Simulation summary

Calculations on a neutral Cl interstitial in AgCd2CCl (Pm) (30-atom cell) with PBE (remark: doubtful: the moment doesn't fit the electron count, so bands are partly filled on this k-mesh) yield a calculated widest gap near the Fermi level of 0.880 eV and a calculated gap between filled and empty levels of 0.000 eV.